4H-SiC, Pd_Si defect, 4H, hexagonal Si site, charge state +2
functional: GGA-PBEsol
remark: from a small supercell, whose images affect the defect strongly
distance from Pd to C (the 4 nearest C): 2.01 Å
stretching force constant between Pd and C (the 4 nearest C): 8.0 eV/Å²